Computed values

Formula	Space group	System	Theory	Result
CaZnPtGe2	I-4m2	Ti substituting for Ca, 1 in 5	DFT (r2SCAN)	density of states within about 0.4 eV of the Fermi level 0.291 states/eV per atom
BaSrCdPBi	#36	(100)-oriented surface, 6.9 Å thick film	DFT (r2SCAN)	calculated smallest direct gap 0.423 eV
CaAg3In	I4mm	(100) surface, 6.2 Å film	DFT (r2SCAN)	surface energy 0.83 J/m²
orthorhombic perovskite SrNbO₃	-	(100)-oriented surface, 8.5 Å thick film	DFT (r2SCAN)	work function 2.77 eV